First-principles data

- a-HfO2 with F coverage of 6.7 nm⁻², O atom (bonded to C, and to Hf of the surface) of intact adsorbed Mo(CO)6, surface coverage 0.84 nm⁻²: PBEsol ΔSCF on r2SCAN+rVV10 geometries (remark: not checked against measurements; one small patch, and a learned potential made the glass; the surface is metastable, as it has a lower form) core-level O 1s binding-energy shift relative to O bonded to C in gaseous hexacarbonylmolybdenum -0.06 eV
- wurtzite ZnO [P63mc], nitrogen–sulfur defect pair (N(O)–S(O)), charge state -1, C1 symmetry: RPBE at r2SCAN's lattice average distance between the defect N atom and 4 neighboring Zn atoms 1.901 Å